First-principles data

breakdown of CHCCHC already adsorbed on rhodium (100) into CHCCH* and adsorbed C was studied in rev-vdW-DF2 (remark: this method missed its lab check), where its activation barrier from the adsorbed reactant equals 0.83 eV.

CH3Br* dissociation into CH3* + Br* on ScSi(010) (Sc/Si termination, c < a < b setting) was studied in rev-vdW-DF2 (remark: this method missed its lab check), where its activation barrier from the adsorbed reactant equals 0.09 eV and its energy of the transition state relative to the gas-phase reactant equals -0.65 eV.

the CH3CHCHC(CH3)O* → CH3CCHC(CH3)O* + H* step on the (001) face of Al/Cu-terminated η2-CuAl, indexed with b < c < a was studied in RPBE//rev-vdW-DF2, where its activation barrier from the adsorbed reactant equals 1.33 eV and its energy of the transition state relative to the gas-phase reactant equals -0.26 eV.

Within optB88-vdW//rev-vdW-DF2, the reaction Ir(C2H4)2(acac)* → Ir(CH3C(O)CC(CH3)O)(C2H4)2* + H* on Ir(111) precovered with 7.4 Si per nm² (1.61 nm² cell, acac: acetylacetonate) (remark: the same calculation in rev-vdW-DF2 missed its lab check on clean surfaces' barriers) is found to have an activation barrier from the adsorbed reactant of 1.50 eV and an energy of the transition state relative to the gas-phase reactant of -1.70 eV.

the reaction Pt(CH3)3(Cp)* → Pt(CH3)2(Cp)* + CH3* on Si-terminated PtSi(011) (axes b < a < c) precovered with 3.8 N(CH3)2 per nm² (1.58 nm² cell) was studied in RPBE//rev-vdW-DF2 (remark: the reactant is unbound in this method, so this means little), where its activation barrier from the adsorbed reactant equals 1.52 eV.

Within optB88-vdW//rev-vdW-DF2, the dissociation of adsorbed HCN into adsorbed CH and N on the Al/Ru-terminated RuAl(110) surface (remark: the same calculation in rev-vdW-DF2 missed its lab check) is found to have an activation barrier from the adsorbed reactant of 1.39 eV and an energy of the transition state relative to the gas-phase reactant of -0.76 eV.

Within rev-vdW-DF2, the reaction Mo(CH2CHCH2)Cp(CO)2* → Mo(CH2CHCH2)Cp(CO)* + CO* on Mo(321) precovered with 1.8 (Cp) per nm² (1.67 nm² cell) (remark: this method missed its lab check on clean surfaces' barriers; an adsorbate's ring lies on the surface, and has nearly left its metal; it may split as it lands) is found to have an activation barrier from the adsorbed reactant of 0.48 eV.

Within r²SCAN+rVV10//rev-vdW-DF2, the reaction HCOOH* → HCOO* + H* on Ru(0001) precovered with 1.3 chd per nm² (1.59 nm² cell, chd: 1,3-cyclohexadiene) (remark: the same calculation in rev-vdW-DF2 missed its lab check on clean surfaces' barriers; the search may have missed a lower arrangement of the layer) is found to have an activation barrier from the adsorbed reactant of 0.17 eV and a reverse activation barrier from the separately adsorbed products of 1.54 eV.

the reaction Al(N(CH3)2)(acac)* → Al(N(CH3)2)* + acac* on Al-terminated NiAl(100) (acac: acetylacetonate) was studied in RPBE//rev-vdW-DF2, where its activation barrier from the adsorbed reactant equals 0.68 eV.

Within optB88-vdW//rev-vdW-DF2, the reaction Ta(CH3)3Cl2* → Ta(CH3)2Cl2* + CH3* on Al-terminated Al3Ta(110) precovered with 17.2 H per nm² (1.4 nm² cell) (remark: the same calculation in rev-vdW-DF2 missed its lab check on clean surfaces' barriers; the surface itself rearranges; the layer rearranges into a higher form than its reference, and a lower one may exist; the search may have missed a lower arrangement of the layer; may include a further rebuilding of the surface; only an estimate, as no saddle converged; DFT didn't follow the whole path) is found to have an activation barrier from the adsorbed reactant of 0.99 eV.

Within RPBE//rev-vdW-DF2, the reaction CH3* → CH2* + H* on Si-terminated IrSi(011) (axes b < a < c) precovered with 8.9 CH3 per nm² (1.57 nm² cell) (remark: the layer has a lower arrangement that the search missed) is found to have an activation barrier from the adsorbed reactant of 0.44 eV, a reverse activation barrier from the separately adsorbed products of 0.98 eV and an energy of the transition state less that on the clean surface, both relative to the gas of 0.99 eV.

the reaction CH3N* → CH3* + N* on Pt(111) was studied in r²SCAN+rVV10//rev-vdW-DF2 (remark: the same calculation in rev-vdW-DF2 missed its lab check), where its activation barrier from the adsorbed reactant equals 1.80 eV.

Within RPBE//rev-vdW-DF2, the reaction AlH(N(CH3)2)* → Al(N(CH3)2)* + H* on Al/Cu-terminated θ-CuAl2(101) is found to have an activation barrier from the adsorbed reactant of 0.63 eV.

Within r²SCAN+rVV10//rev-vdW-DF2, Mo(HBr)(NH)Br3* → Mo(NH)Br3* + HBr* on the Mo/N-terminated β-Mo2N(001) surface (remark: the same calculation in rev-vdW-DF2 missed its lab check) is found to have an activation barrier from the adsorbed reactant of 0.81 eV.

Within RPBE//rev-vdW-DF2, SiH3Cl* scission to SiH3* + Cl* on Si-terminated Mo3Si (110) precovered by 8.9 Cl nm⁻² (1.35 nm² cell) (remark: the saddle has no imaginary mode on a rigid slab; the layer rearranges into a higher form than its reference, and a lower one may exist; DFT didn't follow the whole path) is found to have an activation barrier from the adsorbed reactant of 4.10 eV and an energy of the transition state relative to the gas-phase reactant of 4.18 eV.

Within optB88-vdW//rev-vdW-DF2, the reaction MoH2(cyclo[CCHCHCHCH])(Cp)* → MoH2(Cp)* + cyclo[CCHCHCHCH]* on Mo/Si-terminated tetragonal MoSi2(110) (remark: the same calculation in rev-vdW-DF2 missed its lab check; an adsorbate's ring lies on the surface, and has nearly left its metal) is found to have an activation barrier from the adsorbed reactant of 1.59 eV.

the dissociation of adsorbed Ni(PF3)4 into adsorbed Ni(PF3)3 and PF3 on the Ni/Si-terminated NiSi(111) surface bearing 2.6 H atoms per nm² (1.54 nm² cell) was studied in RPBE//rev-vdW-DF2 (remark: the reactant is unbound in this method, so this means little), where its activation barrier from the adsorbed reactant equals 1.38 eV.

splitting of SiICH2CHCH2* into CH2CHCH2* + SiI* on the mixed cobalt/silicon-terminated CoSi2(110) surface was studied in RPBE//rev-vdW-DF2 (remark: the surface itself rearranges), where its activation barrier from the adsorbed reactant equals 0.95 eV.

Within rev-vdW-DF2, the reaction C2H2* → 2 CH* on Al-terminated Ni2Al3(10-11) (remark: this method missed its lab check) is found to have an activation barrier from the adsorbed reactant of 1.91 eV and an energy of the transition state relative to the gas-phase reactant of -0.99 eV.

the reaction Co(iPr-amd)2* → Co(CH3CH(CH2)NC(CH3)NCH(CH3)CH3)(iPr-amd)* + H* on Co/Si-terminated CoSi(100) precovered with 10.2 H per nm² (1.56 nm² cell, iPr-amd: N,N'-diisopropylacetamidinate) was studied in rev-vdW-DF2 (remark: this method missed its lab check on clean surfaces' barriers; close to its periodic image, so may depend on the cell's size), where its activation barrier from the adsorbed reactant equals 0.77 eV.

SiBr2Cl(ads) → SiBrCl(ads) + Br(ads) on HfSi(210) (Si termination, b < c < a setting) was studied in r²SCAN+rVV10//rev-vdW-DF2 (remark: the same calculation in rev-vdW-DF2 missed its lab check), where its activation barrier from the adsorbed reactant equals 0.09 eV.

the reaction CoCl2* → CoCl* + Cl* on Al/Co-terminated CoAl(110) precovered with 6.6 Cl per nm² (0.91 nm² cell) was studied in r²SCAN+rVV10//rev-vdW-DF2 (remark: the same calculation in rev-vdW-DF2 missed its lab check on clean surfaces' barriers; the energy of spin polarization is rev-vdW-DF2's; the saddle has no imaginary mode on a rigid slab; the slab's lower magnetic state isn't used; may be off by tenths of an eV, from the treatment of spin), where its activation barrier from the adsorbed reactant equals 0.67 eV and its reverse activation barrier from the separately adsorbed products equals 0.28 eV.